Calculated properties

At the DFT-r2SCAN level, interstitial H in amorphous In-Hf oxide (In:Hf = 5:1) (mean over O sites bonded to 3 In + 1 Hf) (remark: a learned potential made the glass; not checked against measurements) shows an E − ⟨E⟩ over O sites at q = +1 of 0.11 eV. At the DFT-r2SCAN level, hydrogen interstitial (H_i) in amorphous In-Si oxide with In:Si = 14:1 (mean over O sites bonded to 2 In + 1 Si) (remark: a learned potential made the glass; not checked against measurements) shows an E − ⟨E⟩ over O sites at q = +1 of 0.35 eV.